Calculated properties

Crystal; Symmetry; Case; Method; Result
Ga4BNP4; Cm; -; HSE; "length of lattice vector a 11.71 Å; b lattice parameter 3.603 Å; c lattice constant 8.887 Å; density 4.317 g/cm^3; nearest-neighbor distance averaged over all atoms 2.060 Å; conventional unit-cell parameter β 118.7 degrees"
Mg6AuGa; I4/mmm; -; r²SCAN; "length of lattice vector a 4.893 Å; c lattice constant 13.36 Å; density 4.283 g/cm^3; nearest-neighbor distance averaged over all atoms 2.909 Å"
Ag3Tl2BiO6; C2/m; under biaxial strain of -0.8% in the (100) plane; HSE; "length of lattice vector a 6.100 Å; b lattice parameter 10.43 Å; c lattice constant 6.615 Å; density 8.535 g/cm^3; nearest-neighbor distance averaged over all atoms 2.128 Å; shortest Tl–neighbor distance in the first coordination shell 2.271 Å"
NbSn3S8; P-3m1; pressurized to 2 GPa; r2SCAN+D3(BJ); "length of lattice vector a 7.257 Å; c lattice constant 5.617 Å; density 4.573 g/cm^3; nearest-neighbor distance averaged over all atoms 2.511 Å; shortest S–neighbor distance in the first coordination shell 2.480 Å; longest S bond length in the first coordination shell 2.569 Å"